First-principles data

lithium magnesium hydride (LiMgH3) [No. 161], neutral Mg on the Li site (Mg_Li), 70-atom supercell, referenced to the pure elements by PET-OMat-S (machine-learned potential) => formation energy 0.82 eV
SrLaFe2O6 [R32], neutral B interstitial, 40-atom cell, from the pure elements by GGA-PBEsol (remark: doubtful) => formation energy 0.63 eV
Ti2S3Se [No. 156], neutral Se monovacancy (V_Se), 24-atom supercell, referenced to the pure elements by PET-OMat-S (machine-learned potential) (remark: doubtful: it includes the strain energy of another functional's geometry) => formation energy 0.79 eV
SnGeO2 [No. 129], neutral Ge on the Sn site (Ge_Sn), 32-atom supercell, referenced to the pure elements by SevenNet-0 (machine-learned potential) (remark: doubtful: it includes the strain energy of another functional's geometry) => formation energy 0.04 eV
Cd3Hg3Se2STe3 [No. 8], neutral Te on the Se site (Te_Se), 36-atom supercell, referenced to the pure elements by PBE+D4 (remark: doubtful: it includes the strain energy of another functional's geometry) => formation energy 0.27 eV
hafnium zirconium carbide (Hf2ZrC3) [No. 164], neutral C self-interstitial (C_i), 24-atom supercell, referenced to the pure elements by SevenNet-l3i5 (machine-learned potential) => formation energy 3.40 eV
GaB2As3 [No. 8], neutral As monovacancy (V_As) (3-fold site), 30-atom supercell, referenced to the pure elements by MS2 (remark: doubtful: it includes the strain energy of another functional's geometry) => formation energy 2.74 eV
indium iron oxide (InFeO3) [No. 194], neutral O monovacancy (V_O) (3-fold site), 30-atom supercell, referenced to the pure elements by LDA => formation energy 3.30 eV